First-principles data

- AlCr$_8$Zr$_3$ in P1, #1: r2SCAN maximum integrated spin magnetization within an atomic sphere 2.80 Bohr magnetons
- IrPd$_3$Sn$_4$Sr$_2$ in P-4m2, #115: r2SCAN spectral reflectance R(λ) at 450 nm 47 %, spectral reflectance R(λ) at 550 nm 58 %, spectral reflectance R(λ) at 633 nm 66 %, spectral reflectance R(λ) at 650 nm 67 %
- Al$_4$RhSc$_5$ in P4/mmm, #123: r2SCAN average QTAIM atomic volume of Sc 12.0 Å3, average QTAIM atomic volume of Rh 25.5 Å3, average QTAIM atomic volume of Al 25.2 Å3
- BaFLiS in P4/nmm, #129: r2SCAN hull distance 36 meV/atom, E$_{coh}$ per atom 4.63 eV atom⁻¹, ρ$_{calc}$ 4.07 g cm⁻³
- C$_{11}$H$_6$O$_4$ in P-1, #2: r2SCAN+rVV10 energy separation between the two highest valence bands 0.19 eV
- As$_2$BiLa$_4$Te in P2/m, #10: r2SCAN+rVV10 cell volume per atom 32.1 A^3/atom
- Mo$_6$RbSe$_7$ in R-3, #148: r2SCAN mean ε2 over 800–2500 nm (interband only, no Drude term) 7.2
- Be2NpI8 in C2/m: r2SCAN+rVV10 Np-projected spin moment magnitude from a calculation with spin-orbit coupling 3.04 Bohr magnetons
- NbOBr2Cl in C2: r2SCAN+rVV10 B$_0$ 19 GPa
- CoRuTiZn in F-43m, #216: r2SCAN cell volume per atom 13.1 A^3/atom
- CaCu$_2$Ni in R-3m, #166: r2SCAN absorptive part of the interband relative permittivity at 3 eV 9.0, absorptive part of the interband relative permittivity at 5 eV 4.7
- Ag$_3$Au$_2$Sr$_3$ in Cmcm, #63: r2SCAN worst-axis ρ$_{0λ}$ 34.0 ×10⁻¹⁶ Ω m²
- Hf$_4$N$_6$Zr in Cmcm, #63: r2SCAN spectral reflectance R(λ) at 450 nm 19 %, spectral reflectance R(λ) at 550 nm 16 %, spectral reflectance R(λ) at 633 nm 27 %, spectral reflectance R(λ) at 650 nm 32 %
- Ac$_2$BaN$_5$Np in Immm, #71: r2SCAN cell volume per atom 18.5 A^3/atom
- Cs$_3$FeO$_3$ in P2$_1$/c, #14: r2SCAN+U electron band mass 0.77 m₀
- CsLaSe$_4$Si in P2$_1$, #4: r2SCAN+rVV10 average QTAIM atomic volume of Cs 39.1 Å3, average QTAIM atomic volume of La 22.1 Å3, average QTAIM atomic volume of Si 7.8 Å3, average QTAIM atomic volume of Se 37.3 Å3